DFT results

BEEF-vdW gives orthorhombic ordered Ta₀.₅Nb₀.₅Ru₂Co in Pmm2 a density of states within about 0.4 eV of the Fermi energy of 1.191 states/eV per atom.

WC gives Pb at the Zr position in hexagonal Zr₂GaN in P6₃/mmc (1 in 16) a density of states within about 0.4 eV of the Fermi energy of 0.406 states/eV per atom.

r²SCAN+D3(BJ) gives Sb at the Te position (site 2 of 3) in trigonal VPt₃Se₅Te₃ in P3m1 (1 in 9) a density of states within about 0.4 eV of the Fermi energy of 0.362 states/eV per atom, a spin polarization near the Fermi level of 42.74 %, a net spin magnetic moment per cell of 5.031 Bohr magnetons and a maximum spin magnetic moment on a single atom of 1.919 Bohr magnetons.

r²SCAN predicts that neutral antisite Au on the Ni sublattice (5-fold site) in tetragonal Ca₂AuNi₃Ge₄ in P4̄m2 (30-atom cell) has a density of states within about 0.4 eV of the Fermi energy of 0.464 states/eV per atom.